Computed values

r2SCAN+rVV10 gives rutile-phase TiO$_{2}$ containing 1 Be and 1 W in place of Ti atoms per 8 formula units (lowest arrangement found, stress-free, space group P1) (remark: not checked against measurements; the rutile cell is partly reconstructed) an effective co-ordination number of tungsten of 5.4, a maximum tungsten offset with respect to its site in the ideal structure of 0.17 Å, an average distance from Be to its bonded neighbors of 1.636 Å, a smallest nearest-neighbor distance around Be of 1.570 Å, an effective co-ordination number of beryllium of 3.7 and a maximum beryllium offset with respect to its site in the ideal structure of 1.52 Å.